Crystal & Symmetry & Case & Functional & Total energy with respect to the R3m configuration with 29% unlike-atom pairs [meV atom⁻¹] \\
\hline
Mg$_3$O$_7$Zn$_4$ & R3m, #160 & 14% unlike-species pairs, R3m ordering & SevenNet-l3i5 (machine-learned potential) & 2.824 \\
As$_7$Ga$_3$In$_4$ & R3m, #160 & 14% unlike-species pairs, R3m ordering & GGA-PBE & -0.398 \\
Al$_4$As$_7$Ga$_3$ & R3m, #160 & 43% unlike-species pairs, R3m ordering & PET-OMAD-S+D3(BJ) (machine-learned potential) & 0.907 \\